Task: estimate the optB88-vdW on rev-vdW-DF2 geometries result for an ordered monolayer of the thiol C11H24S (R-SH → RS* + ½ H2, R = undecyl) on unmodified cobalt (0001) (1-molecule cell, 4.76 molecules/nm²) (remark: not checked against measurements; uncertain by about 0.2 μB).
Answer: spin moment change Δms of the FM slab on coating -0.7 μB per molecule